compound  system  theory  remark  d(Si–I) of the reacting pair at the TS [angstrom]  d(Hf–O) of the reacting pair at the TS [angstrom]  d(Si–O) of the reacting pair at the TS [angstrom]  d(Hf–I) of the reacting pair at the TS [angstrom]
amorphous HfO2 with 6.7 OH per nm²  reaction O-[C4H12NSi]* + HfI4 → O-HfI3* + [C4H12NSi]I at a full inhibitor layer of bis(dimethylamino)dimethylsilane (bound by SiMe2(NMe2)2 + H* → SiC4H12N* + C2H7N; 1.7 per nm²), less one molecule per cell,, 1.19 nm² cell  r2SCAN+rVV10  one patch of a glass that a learned potential made  3.53  1.94  2.77  2.89